At the r²SCAN+rVV10//rev-vdW-DF2 level, SiH2Cl2 adsorbed on Ni-terminated δ-Ni2Si(100) (axes b < a < c) precovered with 2.9 CH2CHCH2 per nm² (A = 1.05 nm²) (remark: the same calculation in rev-vdW-DF2 missed its lab check on clean surfaces; the layer rearranges into a higher form than its reference, and a lower one may exist) shows a surface binding energy of the adsorbate, Eb (negative if bound) of -1.56 eV.
At the PBE0-D3(BJ) level, gaseous TaCl3(NH2)2 shows a minimum Ta-Cl distance from the central atom to a ligand of 2.300 Å, a largest Ta-Cl separation between central Ta and a ligand Cl of 2.322 Å, an interatomic distance between the central tantalum atom and the nitrogen atom of the ligand of 1.961 Å, a central Ta atomic charge from intrinsic atomic orbitals of 1.51 e and a QTAIM charge on the central Ta of 2.72 e.
According to r²SCAN+rVV10//rev-vdW-DF2, dissociation of adsorbed Al(CH3)ClF into Al(CH3)F* and Cl* on Al-terminated Al3Ti(110) (remark: this method puts whole depositions too far uphill) has an energy of reaction with all species adsorbed separately of 0.26 eV.
At the PBE0-D3(BJ)//ωB97X-D3(BJ) level, the gas-phase dissociation Al(allyl)2 → Al(allyl) + allyl (remark: not checked against measurements) shows a bond dissociation energy at 0 K of 1.25 eV.
At the hybrid DFT (HSE06) level, a molybdenum atom occupying a zirconium lattice site in zirconium(IV) oxide in P42/nmc, #137 (remark: less sure for a partly filled d or f shell; the host's gap may be too narrow) shows a (−/2−) double acceptor level above the valence band of 5.26 eV and a (−/2−) double acceptor level below the conduction band of 0.48 eV.
According to DFT (r2SCAN), C at the fcc Cu Σ7 (321)[-111] symmetric tilt GB (substitutional at the most compressed Cu site, one solute per 0.96 nm²) (remark: this method missed its lab check; the solute relaxes over 1 Å off that site) has an impurity segregation energy, bulk Cu interstitial site as zero (negative = exothermic segregation) of -0.51 eV.
At the RPA+rSE@PBEsol//r²SCAN+rVV10 level, TiCl4 on an unpassivated rutile SnO2(110) surface (molecularly adsorbed at 0.78 per nm²) (remark: not checked against measurements; partly dissociated, with a bond stretched by over 18%; depends on the slab's thickness; at best metastable, as a reacted form is lower in r2SCAN+rVV10) shows an adsorption energy, negative when adsorption is favourable of -2.24 eV.
At the LC-ωPBE-D3(BJ)/SMD//B3LYP-D4 level, the aqueous cleavage of the Si-O bond of SiF2-O in the ring SiF2O(SiH2O)3 (a cluster model of SiO2) by water (in neat water with 3 additional explicit waters, associative route) (remark: this method missed its lab check) shows a Gibbs free energy of the reactant complex relative to the separated reactants at 25 °C of 19.3 kJ/mol, a ΔG_TS1 relative to the sum of the isolated reactants (Si–O bond making, T = 25 °C) of 34.1 kJ/mol, a G(first intermediate, adduct) − G(separated reactants) at 25 °C of 15.6 kJ/mol, a Gibbs free energy of the second transition state (H transfer) relative to the separated reactants at 25 °C of 16.1 kJ/mol, a Gibbs free energy of the second intermediate (adduct) relative to the separated reactants at 25 °C of 15.2 kJ/mol and a ΔG(TS3, Si–O cleavage + H transfer) vs. separated reactants at 25 °C of 43.6 kJ/mol.
At the a collision-limit estimate on ωB97M(2)//PBE0-D3(BJ) level, the gas-phase reaction GaCl3(PH3) → GaCl3 + PH3 (remark: not checked against measurements) shows a common logarithm of an upper bound on the high-pressure-limit rate constant in s⁻¹ at 200 °C of 9.8, a common logarithm of an upper bound on the high-pressure-limit rate constant in s⁻¹ at 300 °C of 11.1 and a common logarithm of an upper bound on the high-pressure-limit rate constant in s⁻¹ at 400 °C of 12.0.
According to r²SCAN+rVV10, a 2-atom cluster of rhodium on an α-cristobalite SiO2(101) slab terminated with 4.9 single silanols nm⁻² (remark: this method missed its lab check; reactions weren't searched for, so a lower one may exist) has an energy difference E(surface bonds broken) − E(lowest intact form) of -1.04 eV.
According to RPBE on r²SCAN geometries, one impact of a neutral 25 eV He atom on bare (-111)-oriented monoclinic HfO2 surface (incident along the normal, aimed at a point 0.1 Å from the highest Hf atom, on a line that passes 1.69 Å from O at the top and 0.10 Å from Hf 0.9 Å below the top, slab at 0 K, at the moment of the greatest force on the projectile) (remark: not checked against measurements; one trajectory, not a mean) has a potential energy relative to the slab at rest and the projectile at infinity of 24.84 eV.
According to CCSD(T)-corrected RPA+rSE//r²SCAN+rVV10, SiCl4 adsorbed on Si(111), with one F on each top Si atom (coverage 0.87 per nm², intact) (remark: not checked against measurements; an idealized termination) has an adsorption energy, negative when adsorption is favourable of -0.25 eV.